Calculated properties

compound & symmetry & system & functional & result \\
\hline
Na$_{2}$MgH$_{4}$ & Fd-3m & temperature: 600, bands: hse06, doping: 21 & Boltzmann transport at a constant relaxation time (r²SCAN's bands fitted to HSE06's, with spin-orbit coupling) & n-type Seebeck coefficient S (CRTA, n = 10²¹ cm⁻³, T = 600 K) -81 μV K⁻¹; electron conductivity effective mass at n = 10²¹ cm⁻³ and 600 K 0.68 m0; n-type Fermi surface complexity factor N$_{v}$*K* (10²¹ cm⁻³, 600 K) 3.0; power factor S²σ at optimal electron doping at 600 K for a relaxation time of 10 fs 8.8 μW/(cm K²); maximum n-type power factor along the best axis at 600 K (τ = 10 fs) 8.8 μW/(cm K²); n-type power factor anisotropy at 600 K (best-axis peak over worst-axis value at the same doping) 1.0 \\
PbPtF$_{6}$ & R-3m & temperature: 600, doping: 21 & a constant relaxation time in r²SCAN with spin-orbit coupling & n-type Seebeck coefficient S (CRTA, n = 10²¹ cm⁻³, T = 600 K) -90 μV K⁻¹; p-type Seebeck coefficient S (CRTA, p = 10²¹ cm⁻³, T = 600 K) 195 μV K⁻¹ \\
strontium aluminum niobate (Sr$_{2}$AlNbO$_{6}$) & Fm-3m & temperature: 600, bands: hse06, doping: 21 & Boltzmann transport at a constant relaxation time (r²SCAN's bands fitted to HSE06's, with spin-orbit coupling) & n-type Seebeck coefficient S (CRTA, n = 10²¹ cm⁻³, T = 600 K) -162 μV K⁻¹; electron conductivity effective mass at n = 10²¹ cm⁻³ and 600 K 1.32 m0; n-type Fermi surface complexity factor N$_{v}$*K* (10²¹ cm⁻³, 600 K) 4.2; power factor S²σ at optimal electron doping at 600 K for a relaxation time of 10 fs 56.0 μW/(cm K²); maximum n-type power factor along the best axis at 600 K (τ = 10 fs) 56.0 μW/(cm K²); n-type power factor anisotropy at 600 K (best-axis peak over worst-axis value at the same doping) 1.0 \\
Tl$_{3}$NbSe$_{4}$ & I-43m & temperature: 600, doping: 21 & a constant relaxation time in r²SCAN with spin-orbit coupling & n-type Seebeck coefficient S (CRTA, n = 10²¹ cm⁻³, T = 600 K) -156 μV K⁻¹; p-type Seebeck coefficient S (CRTA, p = 10²¹ cm⁻³, T = 600 K) 127 μV K⁻¹ \\
Sr$_{2}$GaNbO$_{6}$ & I4/m & temperature: 600, bands: hse06, doping: 21 & Boltzmann transport at a constant relaxation time (r²SCAN's bands fitted to HSE06's, with spin-orbit coupling) & n-type Seebeck coefficient S (CRTA, n = 10²¹ cm⁻³, T = 600 K) -201 μV K⁻¹; electron conductivity effective mass at n = 10²¹ cm⁻³ and 600 K 2.28 m0; n-type Fermi surface complexity factor N$_{v}$*K* (10²¹ cm⁻³, 600 K) 3.1; power factor S²σ at optimal electron doping at 600 K for a relaxation time of 10 fs 50.2 μW/(cm K²); maximum n-type power factor along the best axis at 600 K (τ = 10 fs) 56.6 μW/(cm K²); n-type power factor anisotropy at 600 K (best-axis peak over worst-axis value at the same doping) 1.2 \\
Cs$_{3}$VSe$_{4}$ & I-43m & - & a constant relaxation time in r²SCAN with spin-orbit coupling & n-type Seebeck coefficient S (CRTA, n = 10²¹ cm⁻³, T = 600 K) -111 μV K⁻¹; p-type Seebeck coefficient S (CRTA, p = 10²¹ cm⁻³, T = 600 K) 140 μV K⁻¹ \\
RbTaCl6 & F-43m & temperature: 600, doping: 21 & a constant relaxation time in r²SCAN & n-type Seebeck coefficient S (CRTA, n = 10²¹ cm⁻³, T = 600 K) -196 μV K⁻¹; p-type Seebeck coefficient S (CRTA, p = 10²¹ cm⁻³, T = 600 K) 199 μV K⁻¹ \\
orthorhombic ferrous disulfide & - & temperature: 600, doping: 21 & a constant relaxation time in r²SCAN with spin-orbit coupling & n-type Seebeck coefficient S (CRTA, n = 10²¹ cm⁻³, T = 600 K) -242 μV K⁻¹; p-type Seebeck coefficient S (CRTA, p = 10²¹ cm⁻³, T = 600 K) 212 μV K⁻¹ \\
palladous bromide (PdBr$_{2}$) & C2/c & temperature: 600, doping: 21 & a constant relaxation time in r²SCAN with spin-orbit coupling & n-type Seebeck coefficient S (CRTA, n = 10²¹ cm⁻³, T = 600 K) -109 μV K⁻¹; p-type Seebeck coefficient S (CRTA, p = 10²¹ cm⁻³, T = 600 K) 154 μV K⁻¹ \\
dipotassium diselenide (KSe) & Immm & temperature: 600, doping: 21 & a constant relaxation time in r²SCAN with spin-orbit coupling & n-type Seebeck coefficient S (CRTA, n = 10²¹ cm⁻³, T = 600 K) -109 μV K⁻¹; p-type Seebeck coefficient S (CRTA, p = 10²¹ cm⁻³, T = 600 K) 107 μV K⁻¹ \\
vacancy-ordered double perovskite rubidium hexachloropalladate(IV) & Fm-3m & - & a constant relaxation time in r²SCAN with spin-orbit coupling & n-type Seebeck coefficient S (CRTA, n = 10²¹ cm⁻³, T = 600 K) -83 μV K⁻¹; p-type Seebeck coefficient S (CRTA, p = 10²¹ cm⁻³, T = 600 K) 192 μV K⁻¹ \\
YAlH$_{6}$ & R-3m & temperature: 600, doping: 21 & a constant relaxation time in r²SCAN with spin-orbit coupling & n-type Seebeck coefficient S (CRTA, n = 10²¹ cm⁻³, T = 600 K) -88 μV K⁻¹; p-type Seebeck coefficient S (CRTA, p = 10²¹ cm⁻³, T = 600 K) 164 μV K⁻¹ \\
Li3CuTiSe4 & P-42m & temperature: 600, doping: 21 & a constant relaxation time in r²SCAN & n-type Seebeck coefficient S (CRTA, n = 10²¹ cm⁻³, T = 600 K) -124 μV K⁻¹; p-type Seebeck coefficient S (CRTA, p = 10²¹ cm⁻³, T = 600 K) 134 μV K⁻¹ \\
ThMgH6 & R-3m & temperature: 600, doping: 21 & a constant relaxation time in r²SCAN with spin-orbit coupling & n-type Seebeck coefficient S (CRTA, n = 10²¹ cm⁻³, T = 600 K) -127 μV K⁻¹; p-type Seebeck coefficient S (CRTA, p = 10²¹ cm⁻³, T = 600 K) 211 μV K⁻¹ \\
Tl$_{2}$PbOsO$_{6}$ & R-3 & - & Boltzmann transport at a constant relaxation time (r²SCAN's bands fitted to HSE06's, with spin-orbit coupling) & n-type Seebeck coefficient S (CRTA, n = 10²¹ cm⁻³, T = 600 K) -125 μV K⁻¹; conductivity effective mass m*$_{c}$ at 600 K for a hole concentration of 10²¹ cm⁻³ 0.56 m0; p-type Seebeck coefficient S (CRTA, p = 10²¹ cm⁻³, T = 600 K) 94 μV K⁻¹; n-type power factor anisotropy at 600 K (best-axis peak over worst-axis value at the same doping) 2.3; p-type PF_best/PF_worst at 600 K and the optimal doping for the best axis 1.7; n-type Fermi surface complexity factor N$_{v}$*K* (10²¹ cm⁻³, 600 K) 3.3 \\
marcasite-type iron diphosphide & - & temperature: 600, doping: 21 & a constant relaxation time in r²SCAN with spin-orbit coupling & n-type Seebeck coefficient S (CRTA, n = 10²¹ cm⁻³, T = 600 K) -127 μV K⁻¹; p-type Seebeck coefficient S (CRTA, p = 10²¹ cm⁻³, T = 600 K) 254 μV K⁻¹ \\